Relaxed structures from a DFT study of In on Hf's site near the interface of amorphous HfO2 on amorphous In3GaZn2O8

They can include metastable forms and reference structures, such as a clean host or a free molecule. Learned potentials proposed many of the starting structures, and made any amorphous part.

A periodic cell (Ga20Hf79In61O320Zn40, charge -1), relaxed in HSE06:
520
Lattice="11 11 0 -11 11 0 0 0 26.6804" pbc="T T T"
O 4.356 5.796 0.34
In 1.724 9.256 0.267
O 4.343 16.782 0.321
In 1.723 20.245 0.267
O -5.947 11.033 0.535
O 5.045 11.056 0.552
O -7.519 8.29 0.722
O 3.473 8.295 0.735
Ga 0.838 4.079 0.757
Ga 0.832 15.085 0.764
O -0.482 5.402 0.923
O -0.488 16.402 0.93
In -1.35 1.826 0.956
In -1.359 12.83 0.957
O 0.41 7.797 1.129
Zn -5.935 12.888 1.112
Zn 5.061 12.911 1.125
O 0.415 18.788 1.124
O -3.963 5.315 1.424
Zn -4.094 7.4 1.417
Zn 6.905 7.402 1.428
O -3.962 16.316 1.435
O -3.569 9.675 1.474
O 7.44 9.68 1.469
O -2.141 7.36 1.572
O -2.14 18.362 1.576
In -1.388 9.405 1.793
In -1.389 20.406 1.794
O 0.608 2.593 1.92
O 0.698 10.226 1.9
In -9.093 11.945 1.927
In 1.904 11.952 1.94
O 0.604 13.599 1.925
O 0.698 21.219 1.9
O 1.945 5.073 1.968
In -6.146 9.522 1.958
In 4.855 9.526 1.955
O 1.943 16.073 1.976
In 3.661 6.54 2.113
In 3.661 17.532 2.099
Zn -3.786 11.422 2.294
Zn 7.214 11.432 2.274
In -2.099 5.276 2.35
Ga 0.732 6.464 2.403
O -7.439 13.157 2.441
Zn -5.066 15.139 2.434
In -2.1 16.279 2.359
Ga 0.735 17.466 2.411
O -1.766 11.42 2.485
O 9.236 11.422 2.489
O 3.559 13.163 2.451
O -4.554 13.293 2.518
O 6.449 13.302 2.521
Zn 5.947 15.149 2.45
O -1.822 3.217 2.773
O -5.62 7.631 2.757
O 5.381 7.637 2.768
O -1.826 14.218 2.777
O -7.889 10.413 2.923
O 3.111 10.415 2.926
Zn 3.024 3.827 3.271
O 2.113 7.363 3.276
Zn 3.024 14.831 3.28
O 2.122 18.369 3.269
O 4.607 5.044 3.444
O 4.606 16.048 3.444
O -5.236 10.712 3.549
O 5.769 10.718 3.542
O -0.51 5.982 3.658
In 1.521 9.258 3.687
O -0.506 16.985 3.665
In 1.522 20.26 3.691
O -0.756 9.106 3.883
Zn -6.797 11.847 3.852
Zn 4.206 11.845 3.855
O -0.753 20.105 3.886
In 0.003 3.35 4.006
Zn -3.234 13.446 3.974
Zn 7.772 13.442 3.975
In 0.003 14.352 4.008
O -3.113 5.63 4.238
O -3.105 16.635 4.248
O 0.649 1.282 4.319
O 0.651 12.283 4.316
In -1.072 11.124 4.524
In 9.927 11.122 4.527
In -5.249 6.588 4.663
In 5.757 6.586 4.666
In -1.783 7.395 4.662
In -1.778 18.397 4.671
O 1.847 3.997 4.756
O 1.846 14.998 4.764
O -3.739 8.103 4.87
O 7.265 8.105 4.873
O -3.005 11.684 4.946
O 7.996 11.684 4.95
In -4.386 9.943 5.322
In 6.614 9.945 5.316
O -7.547 12.31 5.512
O 3.455 12.312 5.514
O -1.207 3.674 5.637
O -1.202 14.677 5.643
O 3.814 6.906 5.67
O -9.176 9.301 5.741
O 1.821 9.303 5.736
O -3.939 14.1 5.686
O 7.055 14.098 5.686
O 3.812 17.908 5.675
Ga -2.92 4.656 5.85
Ga -2.914 15.657 5.857
In 2.591 5.26 6.222
In 2.59 16.262 6.228
O -4.695 5.519 6.35
O -6.28 9.705 6.32
O 4.718 9.707 6.312
In -9.489 12.096 6.259
In 1.512 12.096 6.259
O -4.689 16.519 6.354
O -1.12 7.908 6.546
Ga -7.672 8.469 6.512
Ga 3.327 8.47 6.504
O -0.374 11.014 6.529
O 10.627 11.009 6.533
O -1.112 18.904 6.555
Ga -6.759 11.399 6.92
Ga 4.242 11.399 6.921
Zn -5.499 14.594 6.875
Zn 5.498 14.595 6.88
Zn 0.295 9.153 6.973
In -3.391 12.424 6.955
In 7.603 12.422 6.956
Zn 0.299 20.153 6.981
O -3.583 10.36 7.203
O 7.412 10.358 7.203
O -2.198 5.295 7.449
O -5.449 12.569 7.4
O 5.548 12.572 7.405
O 3.829 4.259 7.491
O 1.005 5.493 7.479
O 3.826 15.263 7.499
O -2.194 16.293 7.459
O 1.006 16.495 7.487
In -0.44 3.953 7.662
In -0.435 14.953 7.669
O 0.833 2.229 7.915
Ga -1.872 7.028 7.933
O -8.283 11.264 7.913
O 2.718 11.265 7.913
O 0.837 13.229 7.919
Ga -1.861 18.026 7.944
O -1.936 2.295 8.065
O -1.933 13.298 8.068
Zn -4.657 6.047 8.172
O 2.794 8.098 8.23
Zn -4.642 17.043 8.177
O 2.796 19.098 8.239
In -0.714 11.562 8.569
In 10.282 11.56 8.57
O -3.482 7.544 8.73
O 7.529 7.541 8.737
O -4.672 15.069 8.807
O 6.322 15.076 8.809
O 0.458 9.749 8.857
O 0.46 20.748 8.866
Zn 1.46 6.705 8.972
Zn 1.462 17.704 8.982
In -3.982 9.647 9.086
In 7.017 9.644 9.086
O -0.612 7.001 9.278
O -0.601 18.003 9.292
Zn -5.583 12.311 9.419
Zn 5.413 12.31 9.425
Zn -8.887 12.914 9.358
Zn 2.117 12.91 9.362
In 4.299 4.448 9.541
In -8.399 9.764 9.53
In 2.601 9.761 9.525
O -5.99 10.38 9.57
O 5.011 10.38 9.569
In 4.293 15.453 9.55
In -2.992 3.343 9.746
O -1.98 10.028 9.728
O 9.021 10.026 9.732
O -3.715 12.244 9.726
O 7.282 12.245 9.725
O -0.985 4.214 9.782
O -5.75 6.41 9.83
O 5.263 6.4 9.834
In -2.987 14.345 9.751
O -0.975 15.217 9.791
O -7.027 13.438 9.879
O 3.972 13.443 9.887
O 2.651 5.635 10.229
Ga -0.519 8.782 10.246
O 2.644 16.635 10.248
Ga -0.514 19.785 10.259
O -0.595 1.182 10.519
O -0.59 12.184 10.517
O 1.302 8.014 10.687
O -8.7 11.427 10.738
O 2.301 11.426 10.737
O 1.318 19.02 10.708
Ga -1.224 5.884 10.763
Ga -1.213 16.885 10.779
In -4.016 7.038 10.987
In 6.991 7.037 10.998
In 3.767 7.148 11.142
In 3.754 18.161 11.143
O 1.63 2.939 11.162
O -3.014 5.248 11.159
O -4.362 9.059 11.158
O 6.636 9.055 11.152
O 1.636 13.944 11.185
O -3.003 16.249 11.165
O -1.86 7.641 11.313
In -2.488 11.566 11.254
In 8.505 11.565 11.255
O -1.852 18.643 11.324
O -7.434 9.132 11.527
O 3.56 9.121 11.502
Ga -5.845 10.114 11.54
Ga 5.151 10.106 11.543
In -0.406 3.009 11.588
In -0.402 14.01 11.588
O -2.503 2.689 11.765
Zn -10.258 11.365 11.844
Zn 0.744 11.364 11.846
O -2.497 13.69 11.768
In -7.45 12.899 11.916
In 3.548 12.902 11.923
O 4.038 4.047 12.094
In 2.02 4.754 12.081
O -0.141 5.213 12.14
O -0.221 9.668 12.062
O 4.034 15.055 12.107
In 2.019 15.761 12.11
O -0.217 20.667 12.075
O -5.585 11.872 12.215
O 5.409 11.87 12.216
O -0.137 16.215 12.164
O -5.607 6.741 12.545
O 5.399 6.732 12.551
In 1.302 8.3 12.755
In 1.303 19.306 12.782
Zn -2.987 4.188 12.902
Zn -2.964 15.194 12.909
O -2.942 10.69 13.034
O 8.053 10.686 13.034
O 2.587 6.563 13.12
In -1.892 8.778 13.073
In -1.899 19.781 13.081
O -0.193 1.489 13.153
O -0.19 12.491 13.154
O 2.587 17.582 13.154
Ga 4.961 5.074 13.269
Ga 4.954 16.091 13.278
O 5.192 9.835 13.642
O -8.392 11.992 13.553
O 2.607 11.997 13.558
O -5.803 9.851 13.666
O -0.315 7.465 13.83
O -4.618 15.078 13.801
O 6.371 15.099 13.817
O 1.206 3.89 13.903
O -0.318 18.477 13.851
Zn -5.139 8.043 13.983
Zn 5.85 8.032 14.007
O 1.216 14.914 13.952
O -3.28 7.737 14.098
O 7.714 7.728 14.097
Hf -4.648 11.412 14.22
Hf 6.341 11.405 14.22
Hf -0.048 5.547 14.331
Zn -7.632 10.362 14.335
Zn 3.365 10.355 14.325
O -1.813 4.56 14.396
O -1.805 15.578 14.413
Hf -0.036 16.568 14.37
O 2.242 8.757 14.575
O 2.228 19.764 14.635
Hf 1.18 2.007 14.681
Zn -1.221 11.702 14.705
Zn 9.768 11.726 14.704
Hf 1.173 13.007 14.688
O 4.308 5.289 14.999
O 4.301 16.312 15.006
O -5.794 12.924 15.099
O 5.208 12.93 15.102
Hf 3.098 6.993 15.311
Hf 3.126 18.008 15.348
O -10.517 10.946 15.382
O 0.48 10.925 15.389
O -2.936 11.445 15.404
O 8.051 11.464 15.399
Zn -2.723 6.734 15.586
Zn -2.716 17.726 15.583
O -0.562 2.433 15.661
O -6.111 7.984 15.677
O 4.862 7.96 15.691
O -0.572 13.422 15.661
O 1.47 5.843 15.754
Hf -5.187 14.903 15.779
Hf 5.803 14.905 15.794
O 1.479 16.92 15.81
O 5.813 10.735 16.144
O -1.003 5.949 16.213
O -5.157 10.763 16.178
O -8.544 13.374 16.22
O 2.443 13.352 16.225
O -0.997 16.95 16.242
O -7.895 10.721 16.287
O 3.103 10.698 16.279
Hf -1.748 3.865 16.427
O -4.07 5.471 16.388
O -3.518 13.813 16.393
O 7.479 13.835 16.384
Hf -1.741 14.86 16.439
O -4.049 16.448 16.388
Hf -9.648 9.745 16.69
Hf 1.368 9.728 16.702
Hf -6.665 12.21 16.849
Hf 4.327 12.202 16.84
O 2.35 7.799 17.129
O 7.634 7.931 17.073
O -3.357 7.953 17.077
Hf -5.186 8.944 17.206
Hf 5.789 8.945 17.222
Hf -3.206 11.937 17.331
Hf 7.786 11.938 17.333
O -6.351 14.396 17.341
O 4.579 14.433 17.329
O 2.473 18.844 17.254
O -0.24 8.286 17.397
O -0.213 19.299 17.374
O 0.135 4.122 17.583
Hf 0.637 6.409 17.572
O 0.161 15.127 17.582
Hf 0.638 17.423 17.635
O -1.527 10.706 17.694
O 9.501 10.713 17.666
Hf 2.024 3.329 17.896
Hf 2.059 14.335 17.897
O -1.754 2.108 18.246
O -2.352 4.691 18.207
O 5.948 12.342 18.247
O -1.738 13.107 18.238
O -2.343 15.677 18.215
O -5.055 12.283 18.323
Hf -1.977 19.843 18.343
Hf -3.919 6.035 18.352
O -5.696 7.415 18.438
Hf -1.957 8.827 18.372
Hf -3.904 17.033 18.351
O 5.332 7.389 18.461
O -6.505 9.921 18.527
O 4.466 9.878 18.531
O -3.782 10.043 18.525
O 7.239 10.053 18.456
O -9.708 10.691 18.48
O 1.292 10.684 18.488
O 2.173 5.201 18.674
O -7.637 12.901 18.681
O 3.368 12.878 18.665
O 2.184 16.211 18.708
O 0.902 2.158 19.12
O 0.917 13.174 19.125
Hf -0.513 0.593 19.235
Hf -0.487 11.593 19.232
O -4.993 15.795 19.319
O 5.956 15.82 19.285
Hf -0.935 3.711 19.426
Hf -7.378 8.176 19.399
Hf 5.245 13.989 19.446
Hf -0.922 14.703 19.429
O -0.279 5.94 19.488
O -2.658 7.211 19.515
Hf -5.754 13.999 19.453
O -0.302 16.895 19.504
O -2.641 18.208 19.505
Hf 3.754 8.166 19.562
O 1.625 7.787 19.831
O 1.514 18.751 19.758
O -0.954 9.499 20.017
Hf -5.099 10.715 20.036
O -0.969 20.51 19.992
In 5.911 10.703 20.059
Hf -8.503 11.699 20.095
Hf 2.531 11.715 20.119
O -4.166 13.428 20.515
O 6.851 13.529 20.505
Hf 1.562 5.815 20.615
O 3.664 6.438 20.638
Hf 1.542 16.809 20.631
O -1.16 1.986 20.701
O -2.26 4.544 20.726
O -6.487 12.043 20.731
O 4.516 12.125 20.749
O -1.154 12.972 20.7
O -2.275 15.514 20.732
O 3.634 17.597 20.665
O -8.282 9.741 20.753
O 2.759 9.798 20.835
O -5.93 9.047 20.906
O 0.5 4.026 21.024
O 5.046 8.879 21.011
O -10.362 11.218 21.007
O 0.649 11.226 21.011
O 0.493 15.023 21.044
Hf -1.667 6.379 21.13
O 4.299 14.729 21.146
Hf -1.689 17.357 21.14
Hf 0.747 9.116 21.213
O -6.656 14.678 21.183
Hf 0.706 20.102 21.194
O -3.673 10.639 21.39
O 7.375 10.675 21.447
O -8.693 12.948 21.724
O 2.309 12.965 21.743
O 0.133 7.011 21.884
O 0.116 18 21.882
Hf -3.482 3.522 22.003
Hf -3.509 14.496 21.989
Hf 0.322 2.183 22.077
O -2.926 7.626 22.114
Hf 0.328 13.177 22.08
O -2.941 18.611 22.116
Hf 4.406 16.508 22.221
Hf 4.398 5.492 22.269
O -4.574 5.239 22.384
O -4.578 16.221 22.405
O 2.262 5.65 22.54
O 2.269 16.655 22.533
Hf -7.092 9.15 22.599
Hf 4.18 13.176 22.648
Hf 3.906 9.188 22.664
Hf -2.77 9.539 22.673
Hf 8.215 9.536 22.675
Hf -6.838 13.15 22.663
O -0.756 9.425 22.812
O 1.971 19.577 22.828
O -0.753 20.422 22.801
O 1.975 8.586 22.864
O -2.13 5.366 23.081
O -6.778 11.041 23.128
O -2.125 16.37 23.083
O 4.229 11.086 23.157
O -2.07 2.624 23.284
O -6.191 7.393 23.281
O 4.748 7.372 23.332
O -4.798 13.369 23.267
O 6.221 13.395 23.27
O -2.104 13.631 23.279
O 4.058 15.079 23.636
O 0.602 0.699 23.722
O 4.032 4.044 23.664
O 0.614 11.696 23.733
O 0.446 3.274 23.824
Hf -3.715 6.598 23.802
Hf 1.362 6.874 23.823
O 0.426 14.268 23.828
Hf -3.714 17.59 23.809
Hf 1.359 17.879 23.817
O 7.269 8.644 24.284
O -3.7 8.659 24.272
O -2.37 10.928 24.258
O 8.63 10.909 24.278
Hf -1.268 4.228 24.555
O -7.789 12.817 24.569
O 3.224 12.875 24.588
Hf -1.278 15.23 24.557
Hf -0.472 10.267 24.697
Hf -3.454 12.713 24.674
Hf 7.56 12.711 24.669
Hf -0.469 21.259 24.686
O -0.054 5.927 24.914
O -7.249 9.212 24.855
O 3.765 9.248 24.893
O -4.853 11.205 24.948
O -0.052 16.924 24.915
O -5.221 5.822 25.006
O 5.772 5.816 25.014
O 6.155 11.217 24.963
O 2.82 17.319 25.043
O 2.808 6.317 25.074
O 0.602 19.517 25.247
Hf 1.18 1.915 25.257
O 0.595 8.524 25.256
Hf -6.862 11.122 25.271
Hf 4.146 11.17 25.291
Hf 1.178 12.924 25.266
O -2.95 3.518 25.483
O -2.565 6.263 25.485
O -2.956 14.514 25.491
O -2.564 17.245 25.491
Hf 3.853 4.361 25.626
Hf -6.498 7.4 25.584
Hf 4.5 7.41 25.591
Hf 3.849 15.343 25.599
Hf -3.692 9.906 26.078
Hf 7.315 9.9 26.072
O -0.135 0.584 26.196
O -0.395 3.135 26.214
O -1.69 9.167 26.226
O -0.144 11.592 26.202
O -0.402 14.138 26.219
O -1.684 20.155 26.222
O 2.175 3.515 26.294
Zn -4.237 4.689 26.303
O 2.161 14.536 26.29
Zn -4.23 15.696 26.312
Hf -0.958 7.127 26.365
O -5.731 14.21 26.429
O 5.269 14.205 26.414
Hf -0.957 18.121 26.368
O -8.61 11.296 26.517
O 2.383 11.32 26.519
O -4.952 8.321 26.559
O 6.041 8.328 26.58
O -3.043 11.974 26.636
O 7.967 11.98 26.639
